{"compound": "CoPt2", "space_group": "I4/mmm", "method": "DFT-r2SCAN", "theoretical density [g/cm3]": 17.73, "energy relative to competing phases [meV per atom]": -10, "cohesive energy per atom [eV/atom]": 5.52, "DOS(EF) [per eV per atom]": 0.63}
{"compound": "CaTa2O6", "space_group": "P-31m", "system": "(0001)-oriented surface", "method": "DFT-r2SCAN", "ionization energy [eV]": 5.92}